Compound & Symmetry & System & Theory & Remark & Calculated band gap [eV] & expt. \\
\hline
In$_{6}$YZr$_{5}$(001) surface & #71 & d$_{slab}$ = 6.7 Å & HSE06 & - & 0.00 & - \\
Ge$_{2}$Rh$_{5}$Si & #26 & - & optB88-vdW & - & 0.00 & - \\
BNi$_{2}$Pd & #63 & - & EV93 & - & 0.00 & - \\
Ag$_{5}$Au$_{6}$Ge(001) surface & #71 & d$_{slab}$ = 12.2 Å & r2SCAN+SOC & - & 0.00 & - \\
AlAu$_{2}$(010) surface & #36 & d$_{slab}$ = 17.7 Å & HISS & - & 0.00 & bulk AlAu2 (phase not stated): band gap = 0 eV (metallic, no gap) \\
Ag$_{2}$MgPt$_{5}$(100) surface & #139 & d$_{slab}$ = 5.9 Å & r²SCAN & - & 0.00 & - \\
Ce$_{2}$N$_{2}$Se & #164 & - & HSE12 & - & 2.30 & - \\
AgCl$_{6}$CoRb$_{2}$ & #164 & - & HSE06 & - & 2.72 & - \\
MoCuAl4 & P4/mmm & (101) surface, 10.1 Å film & HISS & - & 0.00 & - \\
ordered PbHf$_{0.5}$Zr$_{2.5}$O$_{7}$ & #6 & - & r2SCAN50 & - & 6.93 & - \\
ordered RbCuMnTe$_{1.5}$S$_{0.5}$ & #5 & - & HSE06 & not the ground state & 1.83 & - \\
Al$_{3}$IrLa(100) surface & #107 & d$_{slab}$ = 10.7 Å & HSE06 & - & 0.00 & - \\
CdLiRbTe$_{2}$ & #119 & - & DD-RSH-CAM & - & 2.77 & - \\
Fe$_{4}$Sn$_{6}$Y & - & (001) film, approximately 9 Å thick, indexed in the ordered unit cell, with Ge on the outermost Sn sites & HISS & - & 0.00 & - \\
CuGaZr(100) surface & #62 & d$_{slab}$ = 6.5 Å & HSE06 & - & 0.00 & - \\
CdRb$_{2}$Sn & #63 & - & LAK & - & 0.37 & - \\
stannite Cu$_{2}$HgSiTe$_{4}$ & - & - & PBEsol & doubtful: the gap is so narrow that the bands may be crossed or inverted & 0.05 & - \\
F$_{8}$MgY$_{2}$(110) surface & #12 & d$_{slab}$ = 11.0 Å & HISS & - & 9.23 & - \\
InOSr$_{3}$ & #221 & - & HSE06 & - & 0.00 & - \\
Hf$_{3}$PtS$_{8}$ & #10 & sheet, layer count 2 & HSE06+D3(BJ) & - & 1.93 & - \\
PSr$_{2}$(10$\bar{1}$1) surface & #166 & d$_{slab}$ = 11.2 Å & BLYP & - & 0.00 & - \\
GaPdPr & #62 & - & HISS & - & 0.00 & - \\
RhCo2 & P4/nmm & (100) surface, 6.5 Å film & r²SCAN & - & 0.00 & - \\
MoPt$_{2}$(100) surface & #71 & d$_{slab}$ = 8.2 Å & HSEsol+SOC & - & 0.00 & - \\